Ga6InP7 (space group R3m, No. 160), (0001)-plane biaxial strain: +2%
functional: r2SCAN+rVV10
E_strain: 9.733 meV atom⁻¹
mean in-plane stress (negative in compression): 3.620 GPa

GaNb2B (space group Cm, No. 8)
functional: PBEsol
N(E) within ~0.4 eV of EF: 0.379 states/eV per atom
frequency of the highest optical mode at Γ in the computed cell: 691.8 cm-1